First-principles data

compound	symmetry	case	theory	density of states within about 0.4 eV of the Fermi level [states/eV per atom]
Cu2GeS3	Imm2	Pt substituting for Ge, 1 in 5	HSE12s	0.099
Ti3NiGe2Si2	Pm	Ag substituting for Ni, 1 in 4	DFT-LDA	0.582